Simulation summary

Ga4SnO8 (No. 12) was studied in r²SCAN, where its weight gain in the first step of nickel uptake equals 39.1 %.
Al2Ti5N3 (No. 166) was studied in r²SCAN, where its weight gain in the first step of nickel uptake equals 10.5 %.
Ba3GaO5 (No. 140) was studied in r²SCAN, where its weight gain in the first step of nickel uptake equals 3.5 %.
La2O (No. 227) was studied in r²SCAN, where its weight gain in the first step of nickel uptake equals 8.9 %.